When oxygen in an interstitial position (O_i) in AlN (q = -2) is calculated with GGA-PBEsol, the O–Al distance (4th to 6th nearest Al atoms) is 2.43 Å and the radial spring constant between oxygen and the 4th to 6th closest aluminum atoms is -2.9 eV/Å².